Compound; Case; Method; Remark; Result
amorphous HfO2 film surface with an areal OH density of 6.7/nm²; "reaction O-H* + HfCp(NMe2)3 → O-Hf(C5H5)(NMe2)2* + HNMe2 (HfCp(NMe2)3 = (cyclopentadienyl)tris(dimethylamido)hafnium) at a full inhibitor layer of methanethiol (bound by MeSH + OH* → CH3S* + H2O; 3.3 per nm²), less one molecule per cell,, 1.19 nm² cell, gas at 10 Pa"; transition-state theory on optB88-vdW//r2SCAN+rVV10; "not checked against measurements; one patch of a glass that a learned potential made; with estimated vibrations"; "Arrhenius activation energy of the reaction from the adsorbed state (250 °C) 0.45 eV; log10 of the rate constant of the reaction from the adsorbed state in s⁻¹ (250 °C) 6.1; log10 of the reaction probability per collision (250 °C) -0.4"
methylated amorphous SiO2 (a model of SiOCH), with 2.8 Si-CH3 and 1.4 OH per nm²; reaction O-H* + SiMe(NMe2)3 → O-SiMe(NMe2)2* + HNMe2 (SiMe(NMe2)3 = tris(dimethylamino)(methyl)silane), 1.45 nm² cell, gas at 10 Pa; transition-state theory on HSE06-D3(BJ)//r2SCAN+rVV10; "r2SCAN+rVV10 missed its lab check on sticking probabilities; one patch of a glass that a learned potential made; the slab may have a lower form"; "Arrhenius activation energy of the reaction from the adsorbed state (250 °C) 0.72 eV; log10 of the rate constant of the reaction from the adsorbed state in s⁻¹ (250 °C) 3.7; log10 of the reverse rate constant in s⁻¹ (250 °C) -3.3; log10 of the reaction probability per collision (250 °C) -6.6"
amorphous Si3N4 with 4.3 NH2 and 4.3 NH per nm², carrying the product of Mo(C6H6)2 → Mo(C6H6)* + C6H6; reaction Mo(C6H6)* + H2 → MoH(C6H6)* + H* (with that H on an atom that held the fragment, with further changes of bonds), 1.16 nm² cell, gas at 10 Pa; transition-state theory on r2SCAN+rVV10; "not checked against measurements; a lower path may exist; includes a rearrangement of the surface; its edge-sharing tetrahedra may be unusually reactive; one patch of a glass that a learned potential made; the adsorbed molecule has a nearly broken bond; the precursor's own reaction is doubtful; the slab has a lower form"; "Arrhenius activation energy of the reaction from the adsorbed state (250 °C) 1.45 eV; log10 of the prefactor of the reaction from the adsorbed state in s⁻¹ (250 °C) 13.0; log10 of the rate constant of the reaction from the adsorbed state in s⁻¹ (250 °C) -1.0; log10 of the forward rate per site in s⁻¹, ignoring the reverse reaction (250 °C) -10.2"
bare W(110) slab; "reaction HfCp(NMe2)3 → C11H22HfN3* + H* (by C-H scission; HfCp(NMe2)3 = (cyclopentadienyl)tris(dimethylamido)hafnium) at a full inhibitor layer of 1,3-dimethylimidazol-2-ylidene (bound by IMe → C5H7N2* + ½ H2; 3.4 per nm²), 1.48 nm² cell, gas at 10 Pa"; transition-state theory on rev-vdW-DF2//r2SCAN+rVV10; "not checked against measurements; an unconfirmed saddle; with estimated vibrations"; "Arrhenius activation energy of the reaction from the adsorbed state (250 °C) 1.79 eV; log10 of the rate constant of the reaction from the adsorbed state in s⁻¹ (250 °C) -9.1; log10 of the reaction probability per collision (250 °C) -22.5"
bare Ru(0001) slab; "reaction RuCpEt(CO)2 → C9H9O2Ru* + H* (by C-H scission; RuCpEt(CO)2 = dicarbonyl(cyclopentadienyl)(ethyl)ruthenium) at a full inhibitor layer of aniline (bound by aniline → C6H6N* + ½ H2; 1.9 per nm²), 1.57 nm² cell, gas at 10 Pa"; transition-state theory on r2SCAN+rVV10; "not checked against measurements; a higher saddle may lie on the way; an unconfirmed saddle; with estimated vibrations"; "Arrhenius activation energy of the reaction from the adsorbed state (250 °C) 0.41 eV; log10 of the prefactor of the reaction from the adsorbed state in s⁻¹ (250 °C) 13.0; log10 of the rate constant of the reaction from the adsorbed state in s⁻¹ (250 °C) 9.0; log10 of the reverse rate constant in s⁻¹ (250 °C) 6.8; log10 of the reaction probability per collision (250 °C) 0.0"
amorphous Al2O3 with 7.2 OH per nm²; reaction O-H* + CoCp2 → O-Co(C5H5)* + CpH (CoCp2 = bis(cyclopentadienyl)cobalt), 1.11 nm² cell, gas at 10 Pa; transition-state theory on rev-vdW-DF2//r2SCAN+rVV10; "this method missed its lab check on sticking probabilities; a spin crossing wasn't calculated; one patch of a glass that a learned potential made; the slab has a lower form"; "Arrhenius activation energy of the reaction from the adsorbed state (250 °C) 1.33 eV; log10 of the rate constant of the reaction from the adsorbed state in s⁻¹ (250 °C) -0.2; log10 of the reverse rate constant in s⁻¹ (250 °C) 10.7; log10 of the reaction probability per collision (250 °C) -14.1"
bare Cu(111) slab; "reaction [C4H9S]* + HfI4 → I* + [C4H9S]HfI3 at a full inhibitor layer of butanethiol (bound by BuSH → C4H9S* + ½ H2; 6.1 per nm²), less one molecule per cell,, 1.48 nm² cell, gas at 10 Pa"; transition-state theory on r2SCAN+rVV10; "not checked against measurements; from a constrained structure, not a true saddle; with estimated vibrations"; "Arrhenius activation energy of the reaction from the adsorbed state (250 °C) 1.40 eV; log10 of the prefactor of the reaction from the adsorbed state in s⁻¹ (250 °C) 13.8; log10 of the rate constant of the reaction from the adsorbed state in s⁻¹ (250 °C) 0.3; log10 of the reaction probability per collision (250 °C) -12.3"
bare Mo(110); "reaction SiMe2(nOct)(NMe2) → C12H28NSi* + H* (by C-H scission; SiMe2(nOct)(NMe2) = (dimethylamino)dimethyl(octyl)silane), 1.54 nm² cell, gas at 10 Pa"; transition-state theory on optB88-vdW//r2SCAN+rVV10; "r2SCAN+rVV10 missed its lab check on sticking probabilities; crowded by its periodic images"; "Arrhenius activation energy of the reaction from the adsorbed state (250 °C) 0.43 eV; log10 of the rate constant of the reaction from the adsorbed state in s⁻¹ (250 °C) 8.3; log10 of the reverse rate constant in s⁻¹ (250 °C) 3.1; log10 of the reaction probability per collision (250 °C) 0.0"